DFT results

CaNiAgSi2 (space group F222); PBEsol; volume 17 Å3/atom
Hf-Pt-Al compound Hf6PtAl2 (space group P-62m), at 2 GPa; OFR2; mean density of states in a window of roughly ±0.2 eV centred on EF 0.793 states/eV per atom
Zr-Pd-Zn-Al compound Zr2Pd4ZnAl (space group P-3m1); PBEsol; lowest zone-center optical phonon frequency (negative if imaginary) 75.56 1/cm; ρab (phonon-limited, 300 K) 23.94 uOhm cm; 300 K lattice-scattering resistivity along c 28.36 uOhm cm; dimensionless electron–phonon coupling λel-ph 0.449; 300 K electron mean free path 5.019 nm
Ta-Pd compound Ta5Pd (space group Cmmm); MACE-MPA-0 (machine-learned potential); volume 18 Å3/atom
Ca2AuNi2 (space group Immm); TM (remark: doubtful: it includes the strain energy of another functional's geometry); formation energy from the elements -0.2 eV per atom
A-Gd2O3; MACE-MPA-0 (machine-learned potential); lowest zone-center optical phonon frequency (negative if imaginary) 90.90 1/cm
Ti2Hf5C7 (space group R3m); PET-OMat-S+D3(BJ) (machine-learned potential); bulk modulus B 152 GPa
WV3C4 (space group P-6m2); PET-OMAD-S (machine-learned potential); C44 172.3 GPa; polycrystalline Poisson's ratio ν (Hill average) 0.236; longitudinal sound velocity vl (polycrystalline) 8.066 km/s; polycrystalline transverse sound velocity 4.741 km/s; Debye characteristic temperature from elastic data 744.3 K